Calculated properties

According to DFT (PBEsol), atomic hydrogen adsorbed on the (100) surface of Cu (space group Fm-3m) (unreconstructed vicinal (9 -1 1) surface, steps along [011], terrace width 11.4 Å, one H per 7.6 Å of step length, H at a mid-terrace site coordinated to 1 terrace Cu) (remark: not checked against measurements; on a coarse k-mesh; may be a saddle) has an energy relative to the most stable mid-terrace site of 0.70 eV.
At the DFT (PBEsol) level, atomic oxygen adsorbed on the (111) surface of Pt (space group Fm-3m) (surface: vicinal (332) (unreconstructed), step: B (close-packed, triangular microfacet), terrace width: 12.8 Å, coverage: 1 O/8.3 Å of step, site: mid-terrace hcp hollow, coordination: 3 Pt_terrace) (remark: not checked against measurements; on a coarse k-mesh; may be a saddle) shows an energy relative to the most stable mid-terrace site of 0.37 eV.